DFT results

According to HSE06+D3, a 2D slab of Mg₂Ga₂S₅ (bilayer, parallel stacking, S over S) has an ionization potential of 6.1 eV.

According to mBEEF, a 2D slab of BSe (parallel bilayer, Se-on-B stacking) has an ionization potential of 5.9 eV.

At the TASK level, a 2D slab of Pb₂Bi₂S₅ shows an ionization potential of 6.4 eV.

At the r2SCAN+D3(BJ) level, a sheet of SnHgSe2 (two layers, parallel, Se over Se) (remark: doubtful) shows an ionization potential of 4.2 eV.

According to HSE, a 2D slab of PbAt₂ has an ionization potential of 6.4 eV.

According to PBEsol+D3(BJ), a 2D slab of SiS₂ (bilayer, 180° twist, S above subsurface S) has an ionization potential of 6.3 eV.